Calculated properties

HfPt5Al in P4/mmm, Pd substituting for Pt (11-fold site), 1 in 20
functional: r2SCAN meta-GGA
density of states within about 0.4 eV of the Fermi energy: 0.327 states/eV per atom